compound & symmetry & case & functional & remark & result \\
\hline
Nb$_{2}$Hf$_{2}$CN$_{3}$ & P2/m, #10 & - & DFT-r2SCAN & - & mean density of states in a window of roughly ±0.4 eV centred on E$_{F}$ 0.363 states/eV per atom \\
Co$_{2}$Ir & P-3m1, #164 & - & DFT-r2SCAN & not the ground state & mean density of states in a window of roughly ±0.4 eV centred on E$_{F}$ 0.896 states/eV per atom; spin polarization near the Fermi level -36.19 %; largest local spin magnetic moment μ$_{spin}$ 2.056 μ_B \\
InCuGe$_{2}$O$_{6}$ & R3, #146 & Pb$_\text{Cu}$ center, 1 of 4 replaced & BLYP & - & mean density of states in a window of roughly ±0.4 eV centred on E$_{F}$ 0.126 states/eV per atom \\
Zn2GaMg & P-1 & - & HISS & - & mean density of states in a window of roughly ±0.4 eV centred on E$_{F}$ 0.277 states/eV per atom \\
Mn5Si3-type Y$_{5}$Si$_{3}$ & - & Na$_\text{Si}$ center, 1 of 12 replaced & r2SCAN-L & - & mean density of states in a window of roughly ±0.4 eV centred on E$_{F}$ 0.706 states/eV per atom \\
BiCa$_{2}$Sb$_{2}$ & C2/m, #12 & - & MS-PBEl & - & mean density of states in a window of roughly ±0.4 eV centred on E$_{F}$ 0.410 states/eV per atom \\
pentaniobium trisilicide & Fmmm, #69 & Bi$_\text{Si}$ center (site 3 of 3), 1 of 12 replaced & vdW-DF2 & - & mean density of states in a window of roughly ±0.4 eV centred on E$_{F}$ 0.522 states/eV per atom \\
AgPd$_{2}$Sr$_{2}$ & P4/mbm, #127 & In$_\text{Pd}$ center, 1 of 12 replaced & r2SCAN+rVV10 & - & mean density of states in a window of roughly ±0.4 eV centred on E$_{F}$ 0.421 states/eV per atom \\
ZrNi2Ge3 & I4/mmm & Sn substituting for Ge (7-fold site), 1 in 12 & BEEF-vdW & - & mean density of states in a window of roughly ±0.4 eV centred on E$_{F}$ 0.412 states/eV per atom \\
Os$_{2}$GdSi$_{2}$ & I4/mmm, #139 & Fe$_\text{Os}$ center, 1 of 10 replaced & HSEsol & - & mean density of states in a window of roughly ±0.4 eV centred on E$_{F}$ 0.352 states/eV per atom; spin polarization near the Fermi level -5.80 %; total spin moment m$_{s}$ of the cell 37.78 μ_B; largest local spin magnetic moment μ$_{spin}$ 7.111 μ_B \\
YLa$_{5}$As$_{6}$ & C2/m, #12 & V$_\text{As}$[0] center (site 2 of 2), 36-atom host supercell & DFT-PBEsol & - & mean density of states in a window of roughly ±0.4 eV centred on E$_{F}$ 0.275 states/eV per atom \\
In4BiTe3 & I4/mmm & P substituting for Te (site 1 of 2), 1 in 12 & r2SCAN+SOC & - & mean density of states in a window of roughly ±0.4 eV centred on E$_{F}$ 0.340 states/eV per atom \\
Al$_{2}$Cu$_{2}$Co$_{2}$TiHf & P-4m2, #115 & Ti$_\text{Cu}$[0] center, 32-atom host supercell & DFT-r2SCAN & - & mean density of states in a window of roughly ±0.4 eV centred on E$_{F}$ 0.673 states/eV per atom \\
MoNbTi$_{6}$C$_{4}$ & R3m, #160 & V$_\text{Ti}$[0] center (site 2 of 2), 24-atom host supercell & DFT-HSE06 & - & mean density of states in a window of roughly ±0.4 eV centred on E$_{F}$ 0.450 states/eV per atom \\
Al$_{2}$Fe$_{5}$Si & Fmmm, #69 & Si$_\text{Al}$[0] center, 32-atom host supercell & DFT-PBEsol & doubtful: the average over energy may be far from the value at the Fermi level itself, and can even change the other way & mean density of states in a window of roughly ±0.4 eV centred on E$_{F}$ 0.797 states/eV per atom \\
WNbS$_{2}$Se$_{2}$ & Cm, #8 & S$_\text{Se}$[0] center (site 1 of 4), 24-atom host supercell & vdW-DF3-opt1 & - & mean density of states in a window of roughly ±0.4 eV centred on E$_{F}$ 0.458 states/eV per atom \\
Nb$_{10}$Si$_{7}$ & P-31m, #162 & As$_\text{Si}$ center (6-fold site), 1 of 14 replaced & DFT-HSE06 & - & mean density of states in a window of roughly ±0.4 eV centred on E$_{F}$ 0.396 states/eV per atom \\
NbTa$_{2}$CN$_{2}$ & Cm, #8 & Hf$_\text{Ta}$ center (site 2 of 4), 1 of 12 replaced & MS-B86bl & - & mean density of states in a window of roughly ±0.4 eV centred on E$_{F}$ 0.419 states/eV per atom \\
Bi$_{2}$CuZr$_{6}$ & P-62m, #189 & Pb$_\text{Bi}$ center, 16.7% Pb substitution & DFT-HSE06 & - & mean density of states in a window of roughly ±0.4 eV centred on E$_{F}$ 0.617 states/eV per atom \\
VCo2Si3 & R3m & Ni substituting for Co (next to 7 Si and 1 V), 1 in 8 & WC & - & mean density of states in a window of roughly ±0.4 eV centred on E$_{F}$ 0.409 states/eV per atom \\
Ca2ScRh7P3 & I-4m2 & neutral Rh vacancy (site 2 of 4), 26-atom cell & vdW-DF2 & - & mean density of states in a window of roughly ±0.4 eV centred on E$_{F}$ 0.602 states/eV per atom \\
Pd$_{6}$BaGe$_{4}$ & P-6m2, #187 & V$_\text{Ge}$[0] center (9-fold site), 33-atom host supercell & DFT-PBEsol & - & mean density of states in a window of roughly ±0.4 eV centred on E$_{F}$ 0.429 states/eV per atom \\
KLiHgF6 & P312 & - & DFT-HSE06 & doubtful: the average over energy may be far from the value at the Fermi level itself, and can even change the other way & mean density of states in a window of roughly ±0.4 eV centred on E$_{F}$ 0.567 states/eV per atom \\
Al$_{8}$Sc$_{3}$La & P3m1, #156 & La$_\text{Sc}$[0] center (next to 12 Al, 3 La and 1 Sc), 36-atom host supercell & DFT-PBEsol & - & mean density of states in a window of roughly ±0.4 eV centred on E$_{F}$ 0.573 states/eV per atom \\
Al$_{4}$Ga$_{3}$ZnSr$_{2}$ & P-4m2, #115 & Cd$_\text{Ga}$ center (4-fold site), 1 of 12 replaced & r2SCAN+SOC & - & mean density of states in a window of roughly ±0.4 eV centred on E$_{F}$ 0.241 states/eV per atom \\
Zn$_{2}$Ag$_{5}$Ca$_{2}$ & P4/mmm, #123 & Au$_\text{Zn}$ center, 1 of 8 replaced & DFT-r2SCAN & - & mean density of states in a window of roughly ±0.4 eV centred on E$_{F}$ 0.364 states/eV per atom \\
Ni$_{2}$ZrSi$_{2}$ & I4/mmm, #139 & - & DFT (LDA) & - & mean density of states in a window of roughly ±0.4 eV centred on E$_{F}$ 0.605 states/eV per atom \\
V$_{2}$ZrB$_{2}$ & I4/mmm, #139 & Ta$_\text{V}$ center, 1 of 10 replaced & N12 & - & mean density of states in a window of roughly ±0.4 eV centred on E$_{F}$ 0.525 states/eV per atom \\
AlPt$_{5}$ & Cmmm, #65 & Au$_\text{Pt}$ center (site 1 of 3), 1 of 30 replaced & r2SCAN+rVV10 & - & mean density of states in a window of roughly ±0.4 eV centred on E$_{F}$ 0.670 states/eV per atom \\
WPt8 & I4/mmm & - & mBEEF & - & mean density of states in a window of roughly ±0.4 eV centred on E$_{F}$ 0.829 states/eV per atom \\
BiSb$_{2}$GaTe$_{6}$ & P1, #1 & - & DFT (LDA) & doubtful: the cell's symmetry or starting geometry may have kept it from a lower structure & mean density of states in a window of roughly ±0.4 eV centred on E$_{F}$ 0.294 states/eV per atom \\
Ba5V5O14 & P-3m1 & Y substituting for V (site 1 of 3), 1 in 5 & DFT-PBEsol & - & mean density of states in a window of roughly ±0.4 eV centred on E$_{F}$ 0.264 states/eV per atom; spin polarization near the Fermi level 79.28 %; total spin moment m$_{s}$ of the cell 5 μ_B; largest local spin magnetic moment μ$_{spin}$ 1.399 μ_B \\